Simulation summary

monoclinic HfO2 (space group P21/c), Na on Hf's site, net spin 0 μB at charge -1 and 1 μB at charge -2 by HISS (remark: one charge is never the lowest (negative U); the carrier changes its orbital on the way; one vibration describes it poorly; from an extrapolated curve; such barriers missed their lab check, and real ones can be far lower) => classical e⁻ capture barrier (CCD curve crossing, q_initial = -1) 0.09 eV, non-radiative electron-capture barrier by Marcus theory, starting from charge state -1 0.00 eV
β-Si3N4 (space group P63/m), Se on N's site, on the N site with 3 Si neighbours at a mean 1.74 Å, net spin 0 μB at charge +1 and 1 μB at charge 0, in a metastable form at charge 0 by HSE06 (remark: one charge is never the lowest (negative U); from an extrapolated curve; such barriers missed their lab check, and real ones can be far lower) => classical e⁻ capture barrier (CCD curve crossing, q_initial = +1) 0.00 eV, non-radiative electron-capture barrier by Marcus theory, starting from charge state +1 0.01 eV, Marcus barrier for valence-band hole capture by the 0 charge state 1.60 eV